Simulation summary

1. Ca<sub>3</sub>Cu<sub>2</sub>Sn<sub>2</sub>P<sub>4</sub> [P-3m1, trigonal]: HSE06 calculated band gap 0.2 eV
2. Cs4HSeBr [I4mm]: HSE06 calculated band gap 2.9 eV
3. Ag<sub>6</sub>ZnF<sub>8</sub> [R-3, rhombohedral]: HSE06 calculated band gap 2.2 eV
4. KAsBr<sub>4</sub> [C2/c, monoclinic]: HSE06 calculated band gap 3.5 eV
5. CaLa<sub>4</sub>Ag<sub>5</sub> [P4/mmm, tetragonal]: r2SCAN calculated band gap 0.0 eV
6. V<sub>4</sub>Co<sub>2</sub>N [Fd-3m, cubic]: r2SCAN calculated band gap 0.0 eV
7. Li<sub>3</sub>NiAl<sub>2</sub>O<sub>6</sub> [P-1, triclinic]: r2SCAN+U calculated band gap 1.0 eV
8. Fr2CdFe(CN)6 [Fm-3m]: HSE06 calculated band gap 5.5 eV
9. Pb<sub>4</sub>Hf<sub>2</sub>Sb<sub>2</sub>O<sub>13</sub> [Imm2, orthorhombic]: HSE06 calculated band gap 2.5 eV
10. Ba<sub>6</sub>SbP<sub>3</sub> [P2<sub>1</sub>/m, monoclinic]: HSE06 calculated band gap 1.1 eV
11. LiGd(CO<sub>3</sub>)<sub>2</sub> [C2/c, monoclinic]: HSE06 calculated band gap 6.7 eV
12. La<sub>3</sub>Cu<sub>3</sub>Bi<sub>4</sub> [I-43d, cubic]: HSE06 calculated band gap 0.5 eV
13. BiMnCrO<sub>6</sub> [P4<sub>2</sub>nm, tetragonal]: HSE06 calculated band gap 1.3 eV
14. Ba2YNi3O7 [Pmmm]: HSE06 calculated band gap 0.0 eV
15. Na<sub>4</sub>TlIn<sub>3</sub>O<sub>8</sub> [R-3m, rhombohedral]: HSE06 calculated band gap 2.8 eV
16. KH<sub>2</sub>SCl [Pmma, orthorhombic]: HSE06 calculated band gap 5.7 eV